First-principles data

r²SCAN run on cubic Ga3 Mn1 Ru4 (space group No. 229) finished: maximum atomic magnetic moment μ_max = 3.42 μ_B, magnetisation μ0M = 0.31 T, absolute DOS spin polarization at EF = 19 %, energy of the lowest non-ferromagnetic order relative to the ferromagnetic state = 79 meV per magnetic atom
r²SCAN run on tetragonal Fe1 Ni1 (space group No. 141) finished: maximum atomic magnetic moment μ_max = 3.02 μ_B, magnetisation μ0M = 1.90 T, absolute DOS spin polarization at EF = 69 %, energy of the lowest non-ferromagnetic order relative to the ferromagnetic state = 108 meV per magnetic atom [measured: Fe0.5Ni0.5 (alloy, Fm-3m): ordered moment = 2.6 μB (for Fe, neutron diffraction and magnetometry); Fe1 Ni1 (Fm-3m): saturation magnetisation = 1.6 T (300 K, saturation flux density, quasi-static)]